PBEsol run on D019 WCo₃, tin-for-tungsten substitution (SnW), substitution level 1/6 finished: average DOS within approximately ±0.4 eV of the Fermi level = 0.965 states/eV per atom, spin polarization P close to the Fermi level = -2.13 %
HSEsol run on W₂Mo₄C₅Si (space group #156), tin-for-silicon substitution (SnSi), substitution level 1/4 finished: average DOS within approximately ±0.4 eV of the Fermi level = 0.288 states/eV per atom
r²SCAN run on ordered BaAg₂Sn₀.₅Ge₁.₅ (space group #115), neutral vacancy on the tin sublattice (VSn), simulation box of 40 atoms finished: average DOS within approximately ±0.4 eV of the Fermi level = 0.493 states/eV per atom
r2SCAN+D3(BJ)-ATM+SOC run on TiSn₂PtS₈ (space group #10) finished: average DOS within approximately ±0.4 eV of the Fermi level = 0.163 states/eV per atom
r²SCAN run on Cd₂InVAs₄ (space group #82), molybdenum-for-vanadium substitution (Mo(V)), substitution level 1/4 finished: average DOS within approximately ±0.4 eV of the Fermi level = 0.246 states/eV per atom
HSEsol run on Mo₃Al₂C (space group #213), sodium-for-molybdenum substitution (NaMo), substitution level 1/12 finished: average DOS within approximately ±0.4 eV of the Fermi level = 0.357 states/eV per atom
TM run on Mg₄Pt₂PdAu (space group #166) finished: average DOS within approximately ±0.4 eV of the Fermi level = 0.338 states/eV per atom
r2SCAN+rVV10 run on SrRuP (space group #129) finished: average DOS within approximately ±0.4 eV of the Fermi level = 0.500 states/eV per atom
r²SCAN run on Ni₆AuIn₃Sn₂ (space group #25) finished: average DOS within approximately ±0.4 eV of the Fermi level = 0.598 states/eV per atom
r2SCAN+D3(BJ) run on Mg₄CuO₅ (space group #139) finished: average DOS within approximately ±0.4 eV of the Fermi level = 0.104 states/eV per atom, spin polarization P close to the Fermi level = -85.48 %, largest on-site spin moment = 0.650 Bohr magnetons
HSE06 run on Fe₅Co₂Pd₂Ni (space group #123), manganese-for-iron substitution (MnFe) (next to 4 Co, 4 Fe and 4 Pd), doped with 20% manganese (remark: doubtful: it relaxed to a cell whose proportions differ from the given one's by over 8%) finished: average DOS within approximately ±0.4 eV of the Fermi level = 0.263 states/eV per atom, spin polarization P close to the Fermi level = -10.06 %, total magnetic moment per cell = 22.89 Bohr magnetons, largest on-site spin moment = 4.170 Bohr magnetons
PBEsol run on AgCu₂I₄ (space group #82) finished: average DOS within approximately ±0.4 eV of the Fermi level = 0.685 states/eV per atom
r²SCAN run on Ba2WInO6 (space group Fm-3m) finished: average DOS within approximately ±0.4 eV of the Fermi level = 0.593 states/eV per atom
PBEsol run on In₂GaTe₂Se (space group #107), neutral vacancy on the tellurium sublattice (VTe) (next to 1 Ga and 5 In), simulation box of 30 atoms finished: average DOS within approximately ±0.4 eV of the Fermi level = 0.374 states/eV per atom
HSE06 run on TaCu₂Al (space group #99), neutral antisite tantalum on the aluminum sublattice (TaAl), simulation box of 32 atoms finished: average DOS within approximately ±0.4 eV of the Fermi level = 0.312 states/eV per atom
HSE06 run on Ti₂Nb₄CN₅ (space group #1), neutral vacancy on the niobium sublattice (VNb) (site 1 of 4), simulation box of 36 atoms finished: average DOS within approximately ±0.4 eV of the Fermi level = 0.270 states/eV per atom
r²SCAN run on BaMn₃As₃ (space group #176) (remark: doubtful: it relaxed to a cell whose proportions differ from the given one's by over 8%) finished: average DOS within approximately ±0.4 eV of the Fermi level = 0.626 states/eV per atom, spin polarization P close to the Fermi level = -8.28 %, Voigt–Reuss–Hill shear modulus = 20.35 GPa, VRH Young's modulus = 52.60 GPa, C11 = 65.69 GPa, C12 = 36.88 GPa
r²SCAN run on pyrite iridium oxide, nitrogen-for-oxygen substitution (NO), substitution level 1/16 finished: average DOS within approximately ±0.4 eV of the Fermi level = 0.554 states/eV per atom
HSEsol run on Y₂Pt₅Si₂ (space group #123), calcium-for-yttrium substitution (CaY) (12-fold site), substitution level 1/8 finished: average DOS within approximately ±0.4 eV of the Fermi level = 0.315 states/eV per atom
vdW-DF2 run on A15 Nb₃Pt, zinc-for-platinum substitution (ZnPt), substitution level 1/8 finished: average DOS within approximately ±0.4 eV of the Fermi level = 1.046 states/eV per atom
HISS+SOC run on MoReS₃Te (space group #6) finished: average DOS within approximately ±0.4 eV of the Fermi level = 0.402 states/eV per atom
PBEsol+D3(BJ) run on BeCu₂GeSe₄ (space group #121), phosphorus-for-selenium substitution (PSe), substitution level 1/16 finished: average DOS within approximately ±0.4 eV of the Fermi level = 0.271 states/eV per atom
vdW-DF2 run on Mg₂ZrRh (space group #216), tin-for-magnesium substitution (SnMg) (next to 4 Mg and 4 Zr), substitution level 1/16 finished: average DOS within approximately ±0.4 eV of the Fermi level = 0.759 states/eV per atom
HSEsol run on BaLaTi₂O₆ (space group #123) finished: average DOS within approximately ±0.4 eV of the Fermi level = 0.211 states/eV per atom